MoPt2-type WPt$_2$, under 8 GPa by hybrid DFT (HSE06) -> lowest optical phonon at the zone centre (negative if imaginary) 119.9 cm⁻¹
delta1-MoN by DFT (LDA) -> lowest optical phonon at the zone centre (negative if imaginary) 519.1 cm⁻¹
Mg$_2$Zn$_3$SSe$_4$ (space group R3m, #160) by PET-OMat-S (machine-learned potential) -> lowest optical phonon at the zone centre (negative if imaginary) 31.18 cm⁻¹, mean lattice thermal conductivity at 300 K 9.909 W/(m K), lattice thermal conductivity across the c axis at 300 K 11.48 W/(m K), lattice thermal conductivity along the c axis at 300 K 6.763 W/(m K), mean lattice thermal conductivity at 300 K with a single isotope of each element 10.34 W/(m K)
CsK$_2$BiF$_6$ (space group R3, #146) by PET-MAD-S 1.6 (machine-learned potential) -> lowest optical phonon at the zone centre (negative if imaginary) 57.31 cm⁻¹
Cu$_5$Ge (space group C2/m, #12) by DFT (r2SCAN) -> lowest optical phonon at the zone centre (negative if imaginary) 117.4 cm⁻¹
SnGe$_2$SiS$_8$ (space group P$\bar{4}$, #81) by DFT-PBEsol -> lowest optical phonon at the zone centre (negative if imaginary) 57.99 cm⁻¹, mean electronic relative permittivity 5.988, mean lattice thermal conductivity at 300 K 2.342 W/(m K), lattice thermal conductivity across the c axis at 300 K 2.249 W/(m K), lattice thermal conductivity along the c axis at 300 K 2.527 W/(m K), mean lattice thermal conductivity at 300 K with a single isotope of each element 2.367 W/(m K)
SnGe4 (space group R3m), +0.8% uniaxial strain along [0001] by PET-OMat-S (machine-learned potential) -> lowest optical phonon at the zone centre (negative if imaginary) 35.23 cm⁻¹
CaF2 (space group P42/mnm) by DFT-PBEsol -> lowest optical phonon at the zone centre (negative if imaginary) 41.55 cm⁻¹, mean lattice thermal conductivity at 300 K 8.103 W/(m K), lattice thermal conductivity across the c axis at 300 K 6.748 W/(m K), lattice thermal conductivity along the c axis at 300 K 10.81 W/(m K), mean lattice thermal conductivity at 300 K with a single isotope of each element 8.130 W/(m K); vs lab value: CaF2 (Fm-3m): thermal conductivity 9.7 W/(m K); CaF2 (cubic, Fm-3m): thermal conductivity 10 W/(m K); CaF2 (fluorite, Fm-3m): thermal conductivity 9.71 W/(m K)
Cu$_2$ZnPbTe$_4$ (space group I$\bar{4}$2m, #121) by PET-OMat-S (machine-learned potential) (remark: metallic, and in good metals electrons carry most of the heat; the lattice part leaves out scattering by electrons, so may be too high) -> lowest optical phonon at the zone centre (negative if imaginary) 37.13 cm⁻¹, mean lattice thermal conductivity at 300 K 4.103 W/(m K), lattice thermal conductivity across the c axis at 300 K 4.347 W/(m K), lattice thermal conductivity along the c axis at 300 K 3.616 W/(m K), mean lattice thermal conductivity at 300 K with a single isotope of each element 4.142 W/(m K)
Sn$_2$SeS$_3$ (space group R$\bar{3}$m, #166), under biaxial strain of -1.2% in the (0001) plane by DFT (r2SCAN) -> lowest optical phonon at the zone centre (negative if imaginary) 59.79 cm⁻¹
Nb3TiCN2 (space group Imm2) by DFT-PBEsol -> lowest optical phonon at the zone centre (negative if imaginary) 163.2 cm⁻¹, electron-phonon coupling constant λ 0.682, electrons' mean free path at 300 K 3.002 nm
AcScF$_6$ (space group R$\bar{3}$m, #166), under 8 GPa by DFT (r2SCAN) -> lowest optical phonon at the zone centre (negative if imaginary) -120.9 cm⁻¹, mean electronic relative permittivity 2.627, long-wavelength refractive index (mean over directions) 1.621, birefringence (extraordinary less ordinary index) 0.033
Ca$_4$AsSeSCl (space group I$\bar{4}$m2, #119), uniaxial [100] strain of +0.5% by DFT (r2SCAN) -> lowest optical phonon at the zone centre (negative if imaginary) 94.23 cm⁻¹, mean electronic relative permittivity 5.245, long-wavelength refractive index (mean over directions) 2.290
Ti$_2$NbAu (space group P4/mmm, #123) by PET-MAD-S 1.6 (machine-learned potential) -> lowest optical phonon at the zone centre (negative if imaginary) 112.4 cm⁻¹
Sr$_2$Si$_3$GeO$_{10}$ (space group P$\bar{1}$, #2) by MACE-MPA-0 (machine-learned potential) -> lowest optical phonon at the zone centre (negative if imaginary) 75.50 cm⁻¹
SnGeO$_4$ (space group Pmmm, #47) by DFT (LDA) -> lowest optical phonon at the zone centre (negative if imaginary) 94.65 cm⁻¹
MgO2 (space group Pa-3), -3% uniaxial strain along [001] by hybrid DFT (HSE06) -> lowest optical phonon at the zone centre (negative if imaginary) 223.2 cm⁻¹
merenskyite (PdTe$_2$) by hybrid DFT (HSE06) -> lowest optical phonon at the zone centre (negative if imaginary) 63.64 cm⁻¹
HfSn$_2$GeO$_8$ (space group Immm, #71) by DFT (r2SCAN) -> lowest optical phonon at the zone centre (negative if imaginary) 76.73 cm⁻¹, mean lattice thermal conductivity at 300 K 15.47 W/(m K), mean lattice thermal conductivity at 300 K with a single isotope of each element 15.75 W/(m K)
PbCdSn2Sb4 (space group I-4), +1.6% biaxial strain in the (001) plane, other dimensions held by DFT (r2SCAN) -> lowest optical phonon at the zone centre (negative if imaginary) 27.89 cm⁻¹
Ce3FeN (space group Pm-3m) by DFT-PBEsol (remark: not the ground state) -> lowest optical phonon at the zone centre (negative if imaginary) 31.66 cm⁻¹
AgRhPt$_2$Al$_4$ (space group P4mm, #99) by DFT-PBEsol -> lowest optical phonon at the zone centre (negative if imaginary) 57.09 cm⁻¹
HfTiAl2 (space group P4/mmm), +1.5% shear strain between [001] and [110] by DFT-PBEsol -> lowest optical phonon at the zone centre (negative if imaginary) 209.7 cm⁻¹
CaZnAsN (space group P4/nmm) by PET-OMat-S (machine-learned potential) -> lowest optical phonon at the zone centre (negative if imaginary) -89.80 cm⁻¹
FrCsAt$_2$ (space group P4/mmm, #123), biaxially strained by +1.6% in the (001) plane, cell otherwise fixed by DFT-PBEsol -> lowest optical phonon at the zone centre (negative if imaginary) 27.90 cm⁻¹, mean electronic relative permittivity 3.875, long-wavelength refractive index (mean over directions) 1.968, birefringence (extraordinary less ordinary index) 0.000
Ga$_2$AlN$_2$Sb (space group Cm, #8) by DFT-PBEsol -> lowest optical phonon at the zone centre (negative if imaginary) 76.17 cm⁻¹
PtGe$_2$ (space group Pnnm, #58), under biaxial strain of -1% in the (001) plane by DFT (r2SCAN) -> lowest optical phonon at the zone centre (negative if imaginary) 80.59 cm⁻¹
WPt$_2$Ni$_2$ (space group C2/m, #12) by DFT-PBEsol -> lowest optical phonon at the zone centre (negative if imaginary) 128.3 cm⁻¹
spinel Mg$_2$GeO$_4$ by DFT-PBEsol -> lowest optical phonon at the zone centre (negative if imaginary) 204.2 cm⁻¹
Sr$_2$AlNbO$_6$ (space group Fm$\bar{3}$m, #225), biaxially strained by +1% in the (110) plane, cell otherwise fixed by DFT (r2SCAN) -> lowest optical phonon at the zone centre (negative if imaginary) 44.13 cm⁻¹, mean electronic relative permittivity 4.236, long-wavelength refractive index (mean over directions) 2.058
Sc2HfAlN (space group P4/mmm) by DFT-PBEsol -> lowest optical phonon at the zone centre (negative if imaginary) 176.2 cm⁻¹, resistivity from phonons at 300 K (in the basal plane) 22.51 μΩ cm, resistivity from phonons at 300 K (along c) 23.66 μΩ cm, electron-phonon coupling constant λ 0.306, electrons' mean free path at 300 K 6.469 nm
baddeleyite-type NbNO by DFT-PBEsol -> lowest optical phonon at the zone centre (negative if imaginary) 154.9 cm⁻¹, mean lattice thermal conductivity at 300 K 21.76 W/(m K), mean lattice thermal conductivity at 300 K with a single isotope of each element 21.77 W/(m K)